First-principles data

a-InGaZnO4 (low density, 5.24 g/cc), O atom (bonded to 2 In, 1 Ga and 1 Zn; 3.21 Å from the defect) at interstitial H (charge -1; as a hydroxyl; nearest metals Zn at 2.6 Å, In at 2.7 Å, In at 2.7 Å, Ga at 3.0 Å and Ga at 3.3 Å) by r2SCAN (remark: not checked against measurements; a learned potential made the glass; metals trap two of the electrons, and in HSE06 such forms are almost never as stable as charge +1; includes a lasting rearrangement of the glass; without the cell's charged background, about 0.2 eV higher per unit of positive charge; with the core hole its sign may differ) -> initial-state O 1s binding-energy shift (relative to its element's mean in the defect-free film) -0.23 eV, initial-state O 1s binding-energy shift (relative to the same atom without the defect) -0.32 eV